First-principles data

LaTaON2 (lanthanum tantalum oxynitride) [Fmmm] by HSE06 with spin–orbit coupling -> Seebeck coefficient S (undoped, DOS scattering, 900 K) -794 uV/K
Nb2Co2InSb [I-42d] by r²SCAN with spin–orbit coupling (remark: The undoped crystal's own electrons and holes change the coefficient by 10 μV/K or more up to 10¹⁹ per cm³ at 900 K, and the second set's often at heavier doping and lower temperature too. Those values hang on the gap, and on giving electrons and holes the same relaxation time. HSE06 gives these bands a gap of 0.89 eV) -> Seebeck coefficient S (undoped, DOS scattering, 600 K) 606 uV/K, Seebeck coefficient S (undoped, DOS scattering, 900 K) 390 uV/K
Tl3BSe3 [P2_1/m] by HSE06 with spin–orbit coupling -> Seebeck coefficient S (undoped, DOS scattering, 600 K) -82 uV/K, Seebeck coefficient S (undoped, DOS scattering, 900 K) -20 uV/K
TaRuAs [F-43m] by r²SCAN with spin–orbit coupling (remark: The undoped crystal's own electrons and holes change the coefficient by 10 μV/K or more up to 10¹⁹ per cm³ at 900 K, and the second set's often at heavier doping and lower temperature too. Those values hang on the gap, and on giving electrons and holes the same relaxation time. r2SCAN usually makes a gap too narrow. HSE06 gives these bands a gap of 1.32 eV) -> Seebeck coefficient S (undoped, DOS scattering, 600 K) -629 uV/K, Seebeck coefficient S (undoped, DOS scattering, 900 K) -428 uV/K
Ca4AsNSe [I4mm] by r²SCAN with spin–orbit coupling -> Seebeck coefficient S (undoped, DOS scattering, 600 K) -700 uV/K, Seebeck coefficient S (undoped, DOS scattering, 900 K) -541 uV/K
Mo3RbSe3 [P6_3/m] by r²SCAN with spin–orbit coupling (remark: The undoped crystal's own electrons and holes change the coefficient by 10 μV/K or more up to 10²⁰ per cm³ at 300 K, up to 10²⁰ at 600 K and up to 10²⁰ at 900 K, and the second set's often at heavier doping and lower temperature too. Those values, of which some even have their sign reversed, hang on the gap, and on giving electrons and holes the same relaxation time. r2SCAN can close a real gap. HSE06 gives these bands no gap) -> Seebeck coefficient S (undoped, DOS scattering, 300 K) -13 uV/K, Seebeck coefficient S (undoped, DOS scattering, 600 K) -3 uV/K, Seebeck coefficient S (undoped, DOS scattering, 900 K) 1 uV/K
Zr2N2S [P-3m1] by HSE06 with spin–orbit coupling -> Seebeck coefficient S (undoped, DOS scattering, 900 K) 53 uV/K
Ga4YLi [P-6m2] by r²SCAN with spin–orbit coupling (remark: The undoped crystal's own electrons and holes change the coefficient by 10 μV/K or more up to 10²⁰ per cm³ at 300 K, up to 10²⁰ at 600 K and up to 10²⁰ at 900 K, and the second set's often at heavier doping and lower temperature too. Those values, of which some even have their sign reversed, hang on the overlap, and on giving electrons and holes the same relaxation time. r2SCAN can close a real gap. HSE06 gives these bands no gap) -> Seebeck coefficient S (undoped, DOS scattering, 300 K) 2 uV/K, Seebeck coefficient S (undoped, DOS scattering, 600 K) 17 uV/K, Seebeck coefficient S (undoped, DOS scattering, 900 K) 31 uV/K